According to r2SCAN+rVV10, a gain peak (mostly the O-H stretch of weakly hydrogen-bonded OH bonded to Si; the higher in wavenumber of 2 such) in the infrared difference spectrum (after less before, reacting groups only, field normal to the surface, 20 cm-1 line width) of the step Ta-O-H* + HfCl4 → Ta-O-HfCl3* + HCl (earlier: TaCl5 binds at O-H and loses Cl as HCl, then H2O replaces the grafted group's Cl with OH, releasing HCl (four times)) on (101) surface of α-cristobalite SiO2 with 4.9 Q³ silanols/nm² (cell area 1.6 nm²) (remark: such values missed their lab check in r2SCAN+rVV10; the product may have lower forms) has an ω_harm of 3735 cm⁻¹.